According to r2SCAN meta-GGA, IrAuS4 (space group P2/m) has a heat of formation of -0.35 eV atom⁻¹. At the HSE06 hybrid DFT level, Mg2ZnS2Te (space group P3m1) (constrained to the Mg2SnS2Te lattice) shows a calculated smallest direct gap of 1.304 eV. At the DFT-LDA level, KHS (space group Pmm2) (remark: doubtful) shows a hole effective mass (harmonic mean over directions) of 0.929 m₀. At the LAK level, PtCo3Al4 (space group Im-3m) (remark: doubtful: it includes the strain energy of another functional's geometry) shows a heat of formation of -0.59 eV atom⁻¹. At the HSE06 hybrid DFT level, Zr2Ni12Si7 (space group P-3) (-3.6% biaxial strain parallel to (11-20)) shows a mean density of states in a window of roughly ±0.4 eV centred on EF of 0.311 states/eV per atom, a total energy per atom referenced to zero strain of 30.55 meV/atom and a ⟨σ∥⟩ (tension positive) of -11.85 GPa. According to HSE06 hybrid DFT, YNbSe4 (space group I4_1/a) has a calculated energy band gap of 1.15 eV. At the r2SCAN meta-GGA level, RuCu3Al8 (space group C222) shows a heat of formation of -0.23 eV atom⁻¹. According to r2SCAN meta-GGA, TaFeNi2 (space group I4/mmm) has a ρ of 11.87 g cm⁻³, an average nearest-neighbor distance of 2.576 Å, a cell parameter a of 3.643 Å, a unit cell dimension c of 7.467 Å and a d_min(Ni–any atom) of 2.576 Å. At the OFR2 level, CuGeSbSe (space group R3m) shows a mean density of states in a window of roughly ±0.2 eV centred on EF of 0.119 states/eV per atom. According to r2SCAN meta-GGA, Sc7Ge2Te2 (space group Imm2) has a calculated energy band gap of 0.00 eV. According to HISS, La2Co2SiGeP2 (space group P2_1/m) (non-spin-polarized) has a mean density of states in a window of roughly ±0.4 eV centred on EF of 0.275 states/eV per atom. According to r2SCAN meta-GGA, Rb2LaInO4 (space group P2/m) has an avg. NN distance at the In site (6 neighbors) of 2.296 Å. At the HSE06+D3(BJ) level, C7H5NS5 (space group P-1) (remark: doubtful: the cells may differ in a second way, such as a distortion that only some of them made, so their differences needn't come from the stated change) shows a calculated energy band gap of 1.73 eV. According to rVV10, ZrFeC2 (space group P4/nmm) has an elastic constant C33 of 485.2 GPa, an elastic constant C44 of 86.30 GPa, a Poisson's ratio νH in the Hill approximation of 0.293, a polycrystalline P-wave velocity of 7.616 km/s, an aggregate shear-wave velocity VS of 4.124 km/s and a θD from elastic constants of 626.4 K. According to MS-B86bl, Ti3MoAl2 (space group P-3m1) (uniaxially strained by -0.75% along [0001]) has a total energy per atom referenced to zero strain of 1.031 meV/atom and a uniaxial stress (+ tensile, − compressive) of -2.368 GPa. At the HSE06 hybrid DFT level, Hf5TaNbC3 (space group P3m1) shows a calculated energy band gap of 0.00 eV.